Calculated properties

Within optB88-vdW, a neutral Mg vacancy (next to 3 S and 1 Se) in Mg2Zn3S4Se in Cm (30-atom cell, from the pure elements) (remark: doubtful: it includes the strain energy of another functional's geometry) is found to have a ΔE_f of 5.50 eV. A neutral Bi vacancy (site 1 of 3) in Bi5S7 in C2/m (36-atom cell, Bi-rich) was studied in r2SCAN meta-GGA, where its ΔE_f equals -1.25 eV. A neutral P-site vacancy (site 4 of 5) in GaIn5P5Sb in #25 (24-atom supercell, referenced to the pure elements) was studied in DFT-LDA (remark: doubtful: it includes the strain energy of another functional's geometry), where its ΔE_f equals 2.71 eV. A neutral Ni-on-As antisite in Ni4SrSbAs2 in #123 (32-atom supercell, referenced to the pure elements) was studied in HSE06 hybrid DFT (remark: doubtful: it includes the strain energy of another functional's geometry), where its ΔE_f equals 2.13 eV. The neutral S self-interstitial in Al2SSe2 in #44 (45-atom supercell, referenced to the pure elements) was studied in r2SCAN meta-GGA, where its ΔE_f equals 1.01 eV. A neutral Mg vacancy (next to 3 Rh) in Ba4Mg2RhCu in P-6m2 (32-atom cell, from the pure elements) was studied in WC (remark: doubtful: it includes the strain energy of another functional's geometry), where its ΔE_f equals 1.41 eV. A neutral Mg-site vacancy in Ag4Y3Mg in #123 (32-atom supercell, referenced to the pure elements) was studied in r2SCAN meta-GGA, where its ΔE_f equals 1.75 eV. Within HSE06 hybrid DFT, a neutral H interstitial in Sn5Si2Ge7 in R3m (42-atom cell, from the pure elements) (remark: doubtful: it includes the strain energy of another functional's geometry) is found to have a ΔE_f of 1.97 eV. Within r2SCAN+rVV10, a neutral Sn-site vacancy in SnPd5 in #155 (tin-rich, 24 atoms/cell) is found to have a ΔE_f of 3.80 eV. A neutral Mg-site vacancy in ordered Mg0.25Cd0.5Hg0.25Te in #38 (32-atom supercell, referenced to the pure elements) was studied in DFT (PBEsol), where its ΔE_f equals 3.36 eV. A neutral Sb-site vacancy (site 2 of 6) in ordered In0.125Ga0.875As0.25Sb0.75 in #1 (32-atom supercell, referenced to the pure elements) was studied in PET-MAD-S 1.6 (machine-learned potential), where its ΔE_f equals 3.51 eV. A neutral Mg-on-Au antisite (4-fold site) in Sr2MgAu3Al4 in P-4m2 (30-atom cell, from the pure elements) was studied in SevenNet-0 (machine-learned potential), where its ΔE_f equals 1.36 eV. A neutral W-on-Ti antisite (site 1 of 2) in Ti3WO8 in #10 (24-atom supercell, referenced to the pure elements) was studied in r2SCAN meta-GGA (remark: doubtful: the cells may differ in a second way, such as a distortion that only some of them made, so their differences needn't come from the stated change), where its ΔE_f equals 3.54 eV. A neutral Fe vacancy in ScFe4Ga in F-43m (24-atom cell, from the pure elements) was studied in r2SCAN+rVV10 (remark: doubtful: it includes the strain energy of another functional's geometry), where its ΔE_f equals 1.42 eV. Within rev-vdW-DF2, a neutral Al-on-Ir antisite (11-fold site) in Al4Ir3 in #166 (aluminum-rich, 28 atoms/cell) (remark: doubtful: it includes the strain energy of another functional's geometry) is found to have a ΔE_f of -0.86 eV. Within DFT-LDA, a neutral Ge interstitial in LaGa2Ge2 in P-3m1 (30-atom cell, from the pure elements) (remark: doubtful: it includes the strain energy of another functional's geometry) is found to have a ΔE_f of 0.65 eV. A neutral Se interstitial in Zn8S3Se4Te in Pm (32-atom cell, from the pure elements) was studied in MACE-MPA-0 (machine-learned potential), where its ΔE_f equals 2.18 eV. Within SCAN+rVV10, a neutral Sb-site vacancy in Os4BaSb12 in #204 (34-atom supercell, referenced to the pure elements) (remark: doubtful: it includes the strain energy of another functional's geometry) is found to have a ΔE_f of 2.95 eV. A neutral Ca-site vacancy in Al2Ni3Ca in #191 (36-atom supercell, referenced to the pure elements) was studied in DFT (PBEsol), where its ΔE_f equals 2.45 eV. Within r2SCAN meta-GGA, a neutral Ta-on-Ti antisite in Ta2AlTiC4 in #10 (32-atom supercell, referenced to the pure elements) (remark: doubtful) is found to have a ΔE_f of 0.67 eV. Within PET-MAD-S 1.6 (machine-learned potential), a neutral Ta-site vacancy (site 3 of 3) in MoTa3 in #2 (tantalum-rich, 32 atoms/cell) is found to have a ΔE_f of 3.18 eV. A neutral Sb-site vacancy in IrZr6Sb2 in #157 (27-atom supercell, referenced to the pure elements) was studied in DFT (PBEsol), where its ΔE_f equals 4.47 eV. Within r2SCAN meta-GGA, a neutral Pt-on-La antisite in La2Pt4ZnGa3 in P-4m2 (30-atom cell, from the pure elements) is found to have a ΔE_f of 3.35 eV. A neutral Cl-site vacancy in CdCsCl2Br in #123 (40-atom supercell, referenced to the pure elements) was studied in r2SCAN meta-GGA (remark: doubtful), where its ΔE_f equals 3.02 eV.